DFT results

crystal; system; method; remark; initial-state O 1s binding-energy shift (relative to its element's mean in the defect-free film) [eV]; initial-state O 1s binding-energy shift (relative to the same atom without the defect) [eV]
a-InGaZnO4 at a low density of 5.53 g/cm³; "O atom (bonded to 3 In and 1 Zn; to 3 In without the defect; 3.90 Å from the defect) at interstitial H (charge +1; as a hydroxyl; nearest metals Zn at 2.4 Å, Zn at 2.5 Å, Zn at 2.7 Å, In at 3.1 Å and Ga at 3.4 Å)"; r²SCAN; "not checked against measurements; a learned potential made the glass; includes a lasting rearrangement of the glass; without the cell's charged background, about 0.2 eV higher per unit of positive charge; with the core hole its sign may differ"; 0.23; 0.81